Calculations on alpha-LuAlB₄ (geometry optimized at the r²SCAN level, axis convention c < a < b) with LAK + Boltzmann transport with a constant mean free path (remark: not checked against measurements) yield an orbital MR (B ⊥ I, Bλ = 100 T nm, three-axis average) of 4.2 %, an orbital MR (B ⊥ I, Bλ = 1000 T nm, three-axis average) of 68 %, a longitudinal orbital magnetoresistance Δρ/ρ at Bℓ = 100 T nm, averaged over three axes of 2.0 % and a longitudinal orbital magnetoresistance Δρ/ρ at Bℓ = 1000 T nm, averaged over three axes of 23 %.